{"compound": "tetragonal Ba₄Bi₂N", "space_group": "I4/mmm", "method": "r²SCAN+rVV10", "optical reflectivity R at 450 nm [%]": 33, "optical reflectivity R at 550 nm [%]": 34, "optical reflectivity R at 633 nm [%]": 29, "optical reflectivity R at 650 nm [%]": 28}
{"compound": "AgS2", "space_group": "Cc", "method": "r²SCAN", "m_e* [mₑ]": 0.54}
{"compound": "triclinic LiO₉P₃Sr", "space_group": "P-1", "method": "r²SCAN", "stiffness matrix element C24 [GPa]": -5.6, "stiffness matrix element C25 [GPa]": 2.3, "stiffness matrix element C26 [GPa]": -1.1, "stiffness matrix element C34 [GPa]": -8.2, "stiffness matrix element C35 [GPa]": 11.1, "stiffness matrix element C36 [GPa]": 6.3}
{"compound": "orthorhombic Mg₂Pd₃Sn", "space_group": "Cmmm", "method": "r²SCAN", "L*": 76, "color coordinate a*": 8, "b* value": 9, "CIE 1976 a,b chroma": 12}
{"compound": "tetragonal Co₂GdGe₂", "space_group": "I4/mmm", "method": "r²SCAN", "Ge 4s electron count per atom (filled states)": 1.3, "band center ε_4s − E_F of occupied Ge states [eV]": -9.49, "Ge 4p electron count per atom (filled states)": 3.0, "band center ε_4p − E_F of occupied Ge states [eV]": -3.65}
{"compound": "tetragonal Ga₅PtZr", "space_group": "P4/mmm", "method": "r²SCAN", "G [GPa]": 38.7, "Young modulus [GPa]": 104, "Poisson ratio (ν)": 0.35, "calculated density [g/cc]": 8.69, "hydrostatic bulk modulus [GPa]": 113, "Ranganathan–Ostoja-Starzewski anisotropy index": 0.25}
{"compound": "triclinic C₂₀H₂₀N₆O₈Zn", "space_group": "P-1", "method": "r²SCAN+rVV10", "hole effective mass along the a axis [mₑ]": 2.1}
{"compound": "monoclinic Bi₂NiSr", "space_group": "C2/m", "method": "r²SCAN+rVV10", "Ni 3d electron count per atom (filled states)": 9.0, "band center ε_3d − E_F of occupied Ni states [eV]": -1.68, "Bi 6s electron count per atom (filled states)": 1.8, "band center ε_6s − E_F of occupied Bi states [eV]": -10.99, "Bi 6p electron count per atom (filled states)": 3.8, "band center ε_6p − E_F of occupied Bi states [eV]": -2.58}